Q: What does r2SCAN give for B-substituted wurtzite AlN (8.33% of all cation sites) with neighboring c-plane cation layers filled one by one (unstrained single-domain Al₄₄B₄N₄₈ supercell) (remark: not checked against measurements)?
A: The piezoelectric coefficient e33 is 1.46 C m⁻², the piezoelectric coefficient e31 is -0.50 C m⁻², the piezoelectric coefficient e15 is -0.22 C m⁻² and the effective piezoelectric stress coefficient e31,f of a clamped film is -0.91 C m⁻².

Task: estimate the r²SCAN+rVV10 result for polar orthorhombic (Pca21) Hf₀.₅Zr₀.₅O₂ (ε_biax = -2%, (101) film, one Hf₁₆Zr₁₆O₆₄ SQS, monodomain, axes: 1 long, 3 along P (P = 0 in fluorite)) (remark: not checked against measurements).
Answer: piezoelectric coefficient e33 -1.83 C m⁻², piezoelectric coefficient e31 -1.45 C m⁻², piezoelectric coefficient e32 -2.01 C m⁻², piezoelectric coefficient e15 -0.24 C m⁻² and piezoelectric coefficient e24 0.66 C m⁻²

Task: estimate the r2SCAN result for Pca2₁ Hf₀.₅Zr₀.₅O₂ with 6.25% Y on cation sites, compensated by vacancies on 1.56% of O sites (ε_biax = +2%, (001) film, one Hf₁₅Zr₁₅Y₂O₆₃ SQS, monodomain, axes: 1 long, 3 along P (P = 0 in fluorite)) (remark: not checked against measurements).
Answer: piezoelectric coefficient e33 -1.93 C m⁻², piezoelectric coefficient e31 -3.13 C m⁻², piezoelectric coefficient e32 -1.97 C m⁻², piezoelectric coefficient e15 -0.60 C m⁻² and piezoelectric coefficient e24 0.42 C m⁻²

Q: What does PBEsol give for GaN (wurtzite), Sr content 16.7% and Ge content 16.7% of cation sites (stress-free, Ga₃₂Sr₈Ge₈N₄₈ SQS supercell, one configuration, monodomain) (remark: not checked against measurements; linear only in small strains; functionals disagree widely)?
A: The piezoelectric coefficient e33 is -0.19 C m⁻².

Task: estimate the r2SCAN result for polar orthorhombic (Pca21) HfO2 with Si on 3.12% of the cation sites and uncompensated vacancies on 3.12% of the O sites (stress-free, one quasi-random Hf31SiO62 cell, single domain, axis 1 the long one and 3 along the polarization as counted from fluorite) (remark: not checked against measurements).
Answer: piezoelectric coefficient e33 -1.45 C m⁻², piezoelectric coefficient e31 -1.59 C m⁻², piezoelectric coefficient e32 -1.17 C m⁻², piezoelectric coefficient e15 -0.25 C m⁻² and piezoelectric coefficient e24 0.84 C m⁻²

Q: What does r2SCAN give for Pca2₁ HfO₂ with 6.25% Sr on cation sites, compensated by vacancies on 3.12% of O sites (ε_biax = -2%, (001) film, one Hf₃₀Sr₂O₆₂ SQS, monodomain, axes: 1 long, 3 along P (P = 0 in fluorite)) (remark: not checked against measurements)?
A: The piezoelectric coefficient e33 is -0.76 C m⁻², the piezoelectric coefficient e31 is -0.85 C m⁻², the piezoelectric coefficient e32 is -1.67 C m⁻², the piezoelectric coefficient e15 is -0.10 C m⁻² and the piezoelectric coefficient e24 is 0.56 C m⁻².

Q: What does r2SCAN give for polar orthorhombic (Pca21) HfO₂ with Ti on 6.25% of the cation sites (ε_biax = -1%, (001) film, one Hf₃₀Ti₂O₆₄ SQS, monodomain, axes: 1 long, 3 along P (P = 0 in fluorite)) (remark: not checked against measurements)?
A: The piezoelectric coefficient e33 is -1.09 C m⁻², the piezoelectric coefficient e31 is -1.91 C m⁻², the piezoelectric coefficient e32 is -1.68 C m⁻², the piezoelectric coefficient e15 is -0.30 C m⁻² and the piezoelectric coefficient e24 is 0.73 C m⁻².

Task: estimate the HSE06 result for wurtzite Al0.67Sc0.33N with Y on 12.5% of the cation sites (stress-free, one quasi-random Al26Sc16Y6N48 cell, single domain) (remark: not checked against measurements).
Answer: piezoelectric coefficient e33 2.83 C m⁻², piezoelectric coefficient e31 -0.78 C m⁻², piezoelectric coefficient e15 -0.23 C m⁻² and effective piezoelectric stress coefficient e31,f of a clamped film -2.84 C m⁻²

Q: What does r²SCAN+rVV10 give for polar orthorhombic (Pca21) Hf0.5Zr0.5O2 with Sr on 6.25% of the cation sites and compensating vacancies on 3.12% of the O sites ((111) film at -2% biaxial strain, one quasi-random Hf15Zr15Sr2O62 cell, single domain, axis 1 the long one and 3 along the polarization as counted from fluorite) (remark: not checked against measurements)?
A: The piezoelectric coefficient e33 is -1.71 C m⁻², the piezoelectric coefficient e31 is -0.42 C m⁻², the piezoelectric coefficient e32 is -1.98 C m⁻², the piezoelectric coefficient e15 is -0.01 C m⁻² and the piezoelectric coefficient e24 is 0.63 C m⁻².

Task: estimate the PBEsol result for Pca2₁ ZrO₂ with 6.25% Zn on cation sites, compensated by vacancies on 3.12% of O sites (fully relaxed, one Zr₃₀Zn₂O₆₂ special quasirandom structure (SQS), single-domain, x_1 along the long axis and x_3 along P, with P referenced to fluorite) (remark: not checked against measurements).
Answer: piezoelectric coefficient e33 -1.02 C m⁻², piezoelectric coefficient e31 -0.82 C m⁻², piezoelectric coefficient e32 -1.39 C m⁻², piezoelectric coefficient e15 -0.03 C m⁻² and piezoelectric coefficient e24 0.85 C m⁻²

Task: estimate the LDA result for GaN (wurtzite), Ca content 25% and Ta content 12.5% of cation sites (stress-free, Ga₃₀Ca₁₂Ta₆N₄₈ SQS supercell, one configuration, monodomain) (remark: not checked against measurements; functionals disagree widely).
Answer: piezoelectric coefficient e33 0.57 C m⁻²

Q: What does LDA give for ZrO₂:Y (Pca2₁, Y on 6.25% of cation sites, 1.56% of O sites vacant for charge balance), dopants filling adjacent (010) cation planes in turn (0 GPa, relaxed Zr₃₀Y₂O₆₃ supercell, single domain, 1-axis on the long axis, 3-axis on the polarization vector as defined from cubic fluorite) (remark: not checked against measurements)?
A: The piezoelectric coefficient e33 is -1.87 C m⁻², the piezoelectric coefficient e31 is -0.88 C m⁻², the piezoelectric coefficient e32 is -1.77 C m⁻², the piezoelectric coefficient e15 is -0.10 C m⁻² and the piezoelectric coefficient e24 is 0.77 C m⁻².